{"formula": "rutile TiO2 with 2 Al for Ti and 1 O vacancy in 8 formula units", "case": "lowest arrangement found, stress-free, space group Cm, the ideal rutile cell's axes a ≤ b", "xc": "DFT-LDA", "remark": "not checked against measurements; a lower form of the rutile cell exists; undoped rutile TiO2 comes out much too soft; includes local shifts around the defects", "mean polar displacement Δ_Ti along a [Å]": 0.033, "mean polar displacement Δ_Ti along b [Å]": 0.033, "average polar shift of Ti in the c direction [Å]": 0.041, "ionic polarization P_ion (nominal charges) [μC/cm²]": 11.5}
{"formula": "rutile TiO2 supercell (8 formula units) with 1 C substituting for Ti", "case": "stress-free, space group Cm, the ideal rutile cell's axes a ≤ b", "xc": "DFT-LDA", "remark": "not checked against measurements; undoped rutile TiO2 comes out much too soft; includes local shifts around the defects", "mean polar displacement Δ_Ti along a [Å]": 0.025, "mean polar displacement Δ_Ti along b [Å]": 0.028, "average polar shift of Ti in the c direction [Å]": 0.000}
{"formula": "rutile TiO2 with 2 In for Ti and 2 interstitial Li in 8 formula units", "case": "lowest arrangement found, stress-free, space group C2, the ideal rutile cell's axes a ≤ b", "xc": "DFT (PBEsol)", "remark": "not checked against measurements; undoped rutile TiO2 comes out much too soft; includes local shifts around the defects", "mean polar displacement Δ_Ti along a [Å]": 0.000, "mean polar displacement Δ_Ti along b [Å]": 0.000, "average polar shift of Ti in the c direction [Å]": 0.017}
{"formula": "TiO2 in the rutile structure with Ti partially replaced by Al and V (1 and 1, respectively, in 16 formula units)", "case": "lowest in energy of the arrangements tried, relaxed to σij = 0, Cm space group, indexed on the ideal rutile cell with a ≤ b", "xc": "DFT-LDA", "remark": "not checked against measurements; undoped rutile TiO2 comes out much too soft; includes local shifts around the defects", "mean polar displacement Δ_Ti along a [Å]": 0.006, "mean polar displacement Δ_Ti along b [Å]": 0.006, "average polar shift of Ti in the c direction [Å]": 0.023}
{"formula": "anatase TiO2 with 1 Sc for Ti and 1 Sb for Ti in 8 formula units", "case": "lowest arrangement found, stress-free, space group Cm, the ideal anatase cell's axes a ≤ b", "xc": "r2SCAN+rVV10", "remark": "not checked against measurements; includes local shifts around the defects", "mean polar displacement Δ_Ti along a [Å]": 0.000, "mean polar displacement Δ_Ti along b [Å]": 0.002, "average polar shift of Ti in the c direction [Å]": 0.010}
{"formula": "rutile TiO2 with 2 Ti replaced by Al and 1 oxygen vacancy in a supercell of 8 formula units", "case": "most stable configuration found, (110)-oriented film coherently strained on MoO2, P1 symmetry, ideal rutile axes with a ≤ b", "xc": "r2SCAN+rVV10", "remark": "not checked against measurements; undoped rutile TiO2 comes out much too soft; includes local shifts around the defects", "mean polar displacement Δ_Ti along a [Å]": 0.004, "mean polar displacement Δ_Ti along b [Å]": 0.007, "average polar shift of Ti in the c direction [Å]": 0.022}
{"formula": "anatase TiO2 co-doped with 1 Lu substituting for Ti and 1 interstitial H per 8 formula units", "case": "energetically most favorable arrangement found, no external stress, Cm space group, axes of the anatase parent cell with a ≤ b", "xc": "DFT (PBEsol)", "remark": "not checked against measurements; includes local shifts around the defects", "mean polar displacement Δ_Ti along a [Å]": 0.000, "mean polar displacement Δ_Ti along b [Å]": 0.037, "average polar shift of Ti in the c direction [Å]": 0.027}
{"formula": "rutile TiO2 with 1 Al for Ti and 1 P for Ti in 16 formula units", "case": "lowest arrangement found, stress-free, space group P1, the ideal rutile cell's axes a ≤ b", "xc": "r2SCAN+rVV10", "remark": "not checked against measurements; the rutile cell can't hold a distortion that may lower it; undoped rutile TiO2 comes out much too soft; includes local shifts around the defects", "mean polar displacement Δ_Ti along a [Å]": 0.025, "mean polar displacement Δ_Ti along b [Å]": 0.011, "average polar shift of Ti in the c direction [Å]": 0.024}
{"formula": "perovskite SrTiO3:Ba (3 Ba_Sr per 4 f.u.)", "case": "lowest arrangement found, (110) film at 0% biaxial strain, space group Pm, pseudocubic axes a ≤ b", "xc": "DFT (PBEsol)", "remark": "not checked against measurements; for one orientation of the dopants; omits the quantum motion that keeps real SrTiO3 non-polar; includes local shifts around the defects", "mean polar displacement Δ_Ti along a [Å]": 0.091, "mean polar displacement Δ_Ti along b [Å]": 0.091, "average polar shift of Ti in the c direction [Å]": 0.089}
{"formula": "anatase TiO2 co-doped with 1 Ca substituting for Ti and 2 interstitial H per 8 formula units", "case": "lowest-energy configuration found, zero stress, space group P1, axes of the ideal anatase cell with a ≤ b", "xc": "DFT-LDA", "remark": "not checked against measurements; includes local shifts around the defects", "mean polar displacement Δ_Ti along a [Å]": 0.003, "mean polar displacement Δ_Ti along b [Å]": 0.037, "average polar shift of Ti in the c direction [Å]": 0.050, "ionic polarization P_ion (nominal charges) [μC/cm²]": 8.7}
{"formula": "perovskite SrTiO3 with 1 In and 1 Nb both substituting for Ti per 4 formula units", "case": "lowest-energy configuration found, zero stress, space group P1, pseudocubic axes with a ≤ b ≤ c", "xc": "DFT (PBEsol)", "remark": "not checked against measurements; functionals disagree on how polar it is; omits the quantum motion that keeps real SrTiO3 non-polar; includes local shifts around the defects", "mean polar displacement Δ_Ti along a [Å]": 0.090, "mean polar displacement Δ_Ti along b [Å]": 0.093, "average polar shift of Ti in the c direction [Å]": 0.032}
{"formula": "perovskite-phase SrTiO3 with 2 yttrium substituted for titanium and 1 oxygen vacancy for every 4 formula units", "case": "lowest-energy configuration found, zero stress, space group Pm, pseudocubic axes with a ≤ b ≤ c", "xc": "DFT (PBEsol)", "remark": "not checked against measurements; omits the quantum motion that keeps real SrTiO3 non-polar; includes local shifts around the defects", "mean polar displacement Δ_Ti along a [Å]": 0.033, "mean polar displacement Δ_Ti along b [Å]": 0.056, "average polar shift of Ti in the c direction [Å]": 0.000, "ionic polarization P_ion (nominal charges) [μC/cm²]": 2.2}